A vacancy of Si in 3C-SiC [F-43m] (net spin 2 μB at charge 0 and 3 μB at charge -1, in a metastable form at charge 0) was studied in r2SCAN + one-dimensional multiphonon theory with HSE06 coupling (remark: may be a broken-symmetry spin state; other routes probably dominate; depends on where the coupling is taken; such values missed their lab check badly, and real capture can be far faster), where its direct multiphonon capture cross-section at 300 K (electron capture at charge 0) equals 4.8e-20 cm².
the gas-phase dissociative electron attachment e⁻ + HfClBr → HfBr + Cl⁻ was studied in B2GP-PLYP-D3(BJ)//ωB97X-D3(BJ) (remark: not checked against measurements; spin-contaminated), where its thermochemical threshold energy at 0 K equals 1.77 eV.
An isolated [111] wire in vacuum, 0.65 nm in diameter, of nickel monoaluminide [#221] (14 atoms per repeat, as Al7Ni7, 300 K, current along the wire) was studied in PBEsol on rescaled r2SCAN geometries (remark: not checked against measurements), where its ballistic conductance equals 4.89 G₀, its ballistic conductance per cross-sectional area equals 1.14 ×10¹⁵ S/m², its ratio to the bulk's ballistic conductance per area equals 1.06 and its ratio to the bulk's conductivity (at the same constant relaxation time) equals 0.877.
Within transition-state theory on HSE06-D3(BJ)//r2SCAN+rVV10, the reaction O-H* + O-SiHCl2* → (O)2SiHCl* + HCl (later ligand exchange; following O-H* + SiHCl3 → O-SiHCl2* + HCl; the grafted Si is bonded to one O of the surface) on hydroxylated (0001) surface of α-Al2O3 with a bridging OH density of 15.3 nm⁻² (1.37 nm² cell) (remark: r2SCAN+rVV10 missed its lab check on barriers; the products lie above the transition state) is found to have a log10 of the rate constant of crossing the barrier in s⁻¹ (100 °C) of 7.1, a log10 of the rate constant of crossing the barrier in s⁻¹ (200 °C) of 8.2, a log10 of the rate constant of crossing the barrier in s⁻¹ (300 °C) of 8.9 and a log10 of the rate constant of crossing the barrier in s⁻¹ (400 °C) of 9.4.
Within r2SCAN+rVV10, a single Co adatom on Ta(110) under 3% of biaxial tension (remark: this method missed its lab check on metal adatoms; functionals disagree on its spin) is found to have an adsorption energy from the free atom (negative if bound) of -4.675 eV.
atomic O adsorbed on Mo(110) precovered with 4.6 O per nm² (1.75 nm² cell) was studied in r2SCAN+rVV10//rev-vdW-DF2 (remark: the same calculation in rev-vdW-DF2 missed its lab check on clean surfaces; the clean surface's cell may differ in width), where its change in adsorption energy from the clean surface (positive if weaker) equals 0.15 eV.
a regular Si-N bond near the interface of Si2N2O on Si(001) (2.2 Å into the amorphous Si2N2O from interface 1, total charge 0, reaction: Si-N + H2 → Si-H + H-N) was studied in HSE06 + transition-state theory with a kT/h prefactor (remark: one path at one site in one model; not checked against measurements), where its log10 of the zero-point-corrected forward rate per second (at 125 °C) equals 0.9, its log10 of the zero-point-corrected forward rate per second (at 400 °C) equals 6.1, its log10 of the zero-point-corrected reverse rate per second (at 125 °C) equals -8.2 and its log10 of the zero-point-corrected reverse rate per second (at 400 °C) equals 0.7.
gaseous SiFClBr⁻ (singlet, anion of: bromochlorofluorosilyl radical) was studied in ωB97X-D3(BJ), where its Hirshfeld charge on the Si atom equals -0.02 e, its Hirshfeld charge on the F atom equals -0.28 e, its Hirshfeld charge on the Cl atom equals -0.33 e and its Hirshfeld charge on the Br atom equals -0.37 e.
the reaction WOCl* → WCl* + O* on W(110) was studied in harmonic transition-state theory on r2SCAN+rVV10//rev-vdW-DF2 (remark: the same calculation in rev-vdW-DF2 missed its lab check on barriers), where its log10 of the forward rate constant in s⁻¹ (200 °C) equals 3.9, its log10 of the forward rate constant in s⁻¹ (300 °C) equals 5.6, its log10 of the forward rate constant in s⁻¹ (400 °C) equals 6.7 and its log10 of the backward rate constant in s⁻¹ (300 °C, per site at unit coverages) equals 4.2.
Within ωB97M-V/SMD//B3LYP-D4 with no outer waters, [Pt(H2O)4]²⁺ + C3H3N2⁻ = [Pt(C3H4N2)(OH)(H2O)2]⁺ + H2O (aqueous) (ligand, in any protonation state: imidazole) (remark: this method missed its lab check; the method's mean absolute error on like measurements is 8.1 log units) is found to have a log10 of the binding constant at 25 °C of 34.0 and a standard Gibbs energy of reaction at 25 °C of -194.0 kJ/mol.
the loss of F⁻ from MoFCl4 on gas-phase electron attachment to leave neutral MoCl4 was studied in B2GP-PLYP-D3(BJ)//ωB97X-D3(BJ) (remark: not checked against measurements), where its thermochemical threshold energy at 0 K equals 0.02 eV.
the gas-phase dissociative electron attachment e⁻ + CoCp(CO)2 → Co(CO)2 + Cp⁻ was studied in PBE0-D3(BJ)//ωB97X-D3(BJ) (remark: not checked against measurements), where its thermochemical threshold energy at 0 K equals 1.65 eV.